Compound & Symmetry & Method & Result & measured \\
\hline
CaSnSe2 & I41/amd & HSE06 & calculated minimum vertical gap between the valence and conduction bands 0.96 eV; calculated electronic band gap E$_{g}$ with SOC included 0.85 eV & - \\
gallium arsenide & I4/mmm & r²SCAN+rVV10 & shear modulus of elasticity 21 GPa; Young's modulus (Y) 55 GPa & GaAs (F-43m): shear modulus = 47 GPa (polycrystal, 298 K), Young's modulus = 117 GPa \\
LiCuIn$_{2}$Te$_{4}$ (lithium copper indium telluride) & I$\bar{4}$ & HSE06 & ΔE$_{f}$ -0.59 eV per atom & - \\
HgZn3O4 & Pmn21 & r²SCANh & calculated minimum vertical gap between the valence and conduction bands 0.89 eV; density 7.38 g/cm³; E$_{hull}$ (compound itself excluded from the hull) 56 meV atom⁻¹ & - \\